DFT results

According to r2SCAN with spin–orbit coupling, Ba2SbAt (space group R-3m) has a valence-band spin splitting Δv of 0.00 meV, a spin-splitting coefficient αVB of 0.00 eV Å, a conduction-band spin splitting of 0.00 meV and a spin-splitting strength α in the conduction band of 0.00 eV Å.